{"formula": "MoSi6Zr2", "sg": "C222, #21", "case": "(001) facet, slab thickness = 20.0 Å", "xc": "r2SCAN", "nearest-neighbor distance averaged over all atoms [Å]": 2.575, "film thickness measured between the outermost atomic centers [Å]": 18.07, "shortest nearest-neighbor distance [Å]": 2.517}
{"formula": "La4PdRh", "sg": "P4/mcc, #124", "case": "neutral missing La atom, 24-atom supercell, referenced to the pure elements", "xc": "MACE-MPA-0 (machine-learned potential)", "E_form [eV]": 1.29}